Calculations on AlTi (space group P4/nmm) with LDA yield an average DOS within approximately ±0.2 eV of the Fermi level of 0.963 states/eV per atom and an avg. Fermi velocity vF of 2.482 10⁵ m/s. Calculations on Ag3In3N2Bi2 (space group P4mm) with GGA-PBE yield an average DOS within approximately ±0.2 eV of the Fermi level of 0.428 states/eV per atom.